Simulation summary

## Na6ZnS4 (sodium zinc sulfide) in P63mc
DFT-r2SCAN results
average on-site IFC (Na): 39 N/m
average on-site IFC (Zn): 108 N/m
average on-site IFC (S): 86 N/m

## BaMgMnTe3 (barium magnesium manganese telluride) in Cmcm
r²SCAN+rVV10 results
average on-site IFC (Ba): 52 N/m
average on-site IFC (Mg): 40 N/m
average on-site IFC (Mn): 95 N/m
average on-site IFC (Te): 78 N/m

## BaCuAsS4 in I-4
r²SCAN+rVV10 results
average on-site IFC (Ba): 64 N/m
average on-site IFC (Cu): 78 N/m
average on-site IFC (As): 262 N/m
average on-site IFC (S): 123 N/m

## Zn2GeSiN4 in I-42m
DFT-r2SCAN results
average on-site IFC (Zn): 186 N/m
average on-site IFC (Ge): 417 N/m
average on-site IFC (Si): 507 N/m
average on-site IFC (N): 336 N/m

## InTe2Se in P21/m
r²SCAN+rVV10 results
average on-site IFC (In): 96 N/m
average on-site IFC (Te): 70 N/m
average on-site IFC (Se): 97 N/m

## F18InSb3 in P-3c1
r²SCAN+rVV10 results
average on-site IFC (In): 319 N/m
average on-site IFC (Sb): 789 N/m
average on-site IFC (F): 170 N/m

## CuO8P2Zn2 in P-1
DFT-r2SCAN results
average on-site IFC (Cu): 222 N/m
average on-site IFC (Zn): 153 N/m
average on-site IFC (P): 980 N/m
average on-site IFC (O): 346 N/m

## LaDy3S6 (lanthanum dysprosium sulfide) in P21/m
DFT-r2SCAN results
average on-site IFC (La): 113 N/m
average on-site IFC (Dy): 136 N/m
average on-site IFC (S): 107 N/m

## NbPtGa in F-43m
DFT-r2SCAN results
average on-site IFC (Nb): 244 N/m
average on-site IFC (Pt): 244 N/m
average on-site IFC (Ga): 135 N/m

## half-Heusler GeNiZr in F-43m
DFT-r2SCAN results
average on-site IFC (Zr): 210 N/m
average on-site IFC (Ni): 161 N/m
average on-site IFC (Ge): 157 N/m

## AgCuCr4Se8 in F-43m
DFT-r2SCAN results
average on-site IFC (Ag): 93 N/m
average on-site IFC (Cu): 72 N/m
average on-site IFC (Cr): 139 N/m
average on-site IFC (Se): 125 N/m

## Ag2SnTe3 (silver tin telluride) in Cmc21
r²SCAN+rVV10 results
average on-site IFC (Ag): 51 N/m
average on-site IFC (Sn): 139 N/m
average on-site IFC (Te): 102 N/m

## Hf3O3N2 in Cmcm
DFT-r2SCAN results
average on-site IFC (Hf): 364 N/m
average on-site IFC (O): 208 N/m
average on-site IFC (N): 288 N/m

## GaAlSe3 (gallium aluminum selenide) in Cc
r²SCAN+rVV10 results
average on-site IFC (Ga): 157 N/m
average on-site IFC (Al): 173 N/m
average on-site IFC (Se): 136 N/m

## orthorhombic cesium aluminum hydride
DFT-r2SCAN results
average on-site IFC (Cs): 24 N/m
average on-site IFC (Al): 277 N/m
average on-site IFC (H): 75 N/m

## NiFeO(PO4) in Pnma
r²SCAN+U results
average on-site IFC (Ni): 194 N/m
average on-site IFC (Fe): 273 N/m
average on-site IFC (P): 997 N/m
average on-site IFC (O): 324 N/m

## SrCu2Ga in R-3m
DFT-r2SCAN results
average on-site IFC (Sr): 50 N/m
average on-site IFC (Cu): 89 N/m
average on-site IFC (Ga): 107 N/m

## O9P2Te2 in Cc
DFT-r2SCAN results
average on-site IFC (P): 960 N/m
average on-site IFC (Te): 355 N/m
average on-site IFC (O): 308 N/m

## Nb2Te3 (niobium telluride) in C2/m
r²SCAN+rVV10 results
average on-site IFC (Nb): 162 N/m
average on-site IFC (Te): 141 N/m

## Sc3SbTe3 in I4132
r²SCAN+rVV10 results
average on-site IFC (Sc): 95 N/m
average on-site IFC (Sb): 121 N/m
average on-site IFC (Te): 91 N/m

## ZnNiAlO4 in C2/c
r²SCAN+U results
average on-site IFC (Zn): 184 N/m
average on-site IFC (Ni): 421 N/m
average on-site IFC (Al): 305 N/m
average on-site IFC (O): 254 N/m

## PdInF6 (palladium indium fluoride) in P-1
DFT-r2SCAN results
average on-site IFC (Pd): 486 N/m
average on-site IFC (In): 314 N/m
average on-site IFC (F): 124 N/m

## cubic CsMnF3 in Pm-3m
r²SCAN+U results
average on-site IFC (Cs): 63 N/m
average on-site IFC (Mn): 132 N/m
average on-site IFC (F): 64 N/m

## SmSF in P4/nmm
DFT-r2SCAN results
average on-site IFC (Sm): 159 N/m
average on-site IFC (S): 124 N/m
average on-site IFC (F): 86 N/m

## Sr2CaSnSe4 (strontium calcium tin selenide) in P2/m
r²SCAN+rVV10 results
average on-site IFC (Sr): 80 N/m
average on-site IFC (Ca): 68 N/m
average on-site IFC (Sn): 51 N/m
average on-site IFC (Se): 70 N/m

## NdMnO3 (neodymium manganite) in Pnma
r²SCAN+U results
average on-site IFC (Nd): 205 N/m
average on-site IFC (Mn): 318 N/m
average on-site IFC (O): 163 N/m

## HfPdGa in P-62c
DFT-r2SCAN results
average on-site IFC (Hf): 134 N/m
average on-site IFC (Pd): 141 N/m
average on-site IFC (Ga): 118 N/m

## BaTiF5 (barium titanium fluoride) in C2/c
r²SCAN+U results
average on-site IFC (Ba): 117 N/m
average on-site IFC (Ti): 351 N/m
average on-site IFC (F): 97 N/m

## Na3Tl3CaI8 (sodium thallium calcium iodide) in R-3m
r²SCAN+rVV10 results
average on-site IFC (Na): 23 N/m
average on-site IFC (Tl): 25 N/m
average on-site IFC (Ca): 62 N/m
average on-site IFC (I): 34 N/m

## Re2O4Cl5 in P1
r²SCAN+rVV10 results
average on-site IFC (Re): 909 N/m
average on-site IFC (O): 342 N/m
average on-site IFC (Cl): 114 N/m

## Li2ZnGeO4 (lithium zinc germanate) in Pmn21
DFT-r2SCAN results
average on-site IFC (Li): 82 N/m
average on-site IFC (Zn): 182 N/m
average on-site IFC (Ge): 590 N/m
average on-site IFC (O): 245 N/m

## Mg2Cd3TeS4 in I-4m2
r²SCAN+rVV10 results
average on-site IFC (Mg): 106 N/m
average on-site IFC (Cd): 93 N/m
average on-site IFC (Te): 123 N/m
average on-site IFC (S): 122 N/m